DFT results

With r2SCAN+rVV10, we obtain for perovskite SrHfO3 with 1 Y substituting for Hf and 1 H interstitial per 8 formula units (lowest-energy configuration found, zero stress, space group P1) (remark: not checked against measurements) a mean bond length of Sr of 2.668 Å, a shortest bond of Sr of 2.416 Å, an effective coordination number of Sr of 7.8, a largest displacement of Sr from its ideal site of 0.41 Å, a mean bond length of Hf of 2.083 Å and a shortest bond of Hf of 1.973 Å.
Calculations on an isolated neutral Sr–Rh atom pair (head-on impact, CM-frame energies, lowest electronic state obtained) with scalar-relativistic LDA (remark: not checked against measurements) yield a distance of closest approach (at 1000 eV) of 0.664 Å and a distance of closest approach (at 3000 eV) of 0.4715 Å.
Calculations on the etch step *Ga + *OH + HF(g) + H2O(g) → *Ga-F + H2O(g) + H2O(g) (HF turning OH into H2O, with H2O as the proton's relay) on GaN(0001), with OH on three in four of the top Ga atoms and H2O on the rest (1.05 nm² cell) with rev-vdW-DF2//r2SCAN+rVV10 (remark: not checked against measurements; a barrierless path may exist; a lower path may exist; other bonds change too; the polar slab has an unscreened field; the surface is metastable, as it has a lower form) yield an activation barrier (from the adsorbed state) of 0.45 eV and an overall barrier (largest rise from any state to a later one, desorption included) of 1.10 eV.
Calculations on the reaction Ti-O + NH3 → Ti-NH2 + H-O of one molecule with one Ti-O bond in amorphous TiO2 (at one 1.78 Å bond picked for a low transition state, with the attacked Ti bonded to 5 O, and the leaving O to 2 Ti at an angle of 131° to the bond) with PBE0-D3(BJ) on r2SCAN+rVV10 geometries (remark: a learned potential made the glass; the attacked bond doesn't fully break) yield a calculated gap of the cell at Γ (at the transition state) of 4.58 eV and a calculated gap of the cell at Γ (in the product) of 4.58 eV.